Simulation summary

According to r2SCAN, Dy substituting for Lu in fergusonite LuNbO4 (C2/c) (25% Dy) has a total magnetic moment per cell of 5 μ_B and a maximum local spin moment of 4.923 μ_B.
At the HSE06 level, a NiHf2Ge2(010) slab (C2/m) (thickness t = 5.9 Å) shows a calculated energy band gap of 0.00 eV.
At the r2SCAN+SOC level, Au substituting for Bi in Sc4GeCBi (P21/m) (1 in 4) (remark: doubtful: it includes the strain energy of another functional's geometry) shows a ΔE_sub of -0.33 eV.
According to PET-OMat-S (machine-learned potential), Sn(Ga) in GaMnMoC (P-3m1) (substituted fraction x = 1/8) has a ΔE_sub of 0.68 eV.
At the r2SCAN level, In8P3Sb5 (Cm) shows an average bond length from P to its 4 closest atoms of 2.624 Å.
At the r2SCAN+D3(BJ) level, neutral In(Mg) (next to 1 Ga, 8 In and 3 Mg) in GaIn5Mg4 (P-1) (supercell of 30 atoms) shows a D(E) averaged from about 0.4 eV below to about 0.4 eV above E_F of 0.367 states/eV per atom.
At the HSEsol level, Bi3SnLa8Te4 (R-3m) shows a D(E) averaged from about 0.4 eV below to about 0.4 eV above E_F of 0.332 states/eV per atom.
According to optPBE-vdW, Pb(Ge) in γ-magnesium orthogermanate (substituted fraction x = 1/8) has a ΔE_sub of 3.01 eV.